First-principles data

DFT-r2SCAN run on ZnAg11Ca (P-1), neutral Zn on the Ag site (next to 12 Ag, 1 Ca and 1 Zn), 26-atom cell finished: average outward relaxation of the first-neighbor shell around the defect = -0.009 Å, maximum atomic displacement in the host lattice = 0.151 Å
DFT-r2SCAN run on ordered Cd0.25Zn0.75Se (R3m), neutral Zn-site vacancy (site 1 of 3), 32-atom cell finished: average outward relaxation of the first-neighbor shell around the defect = -0.040 Å, maximum atomic displacement in the host lattice = 0.100 Å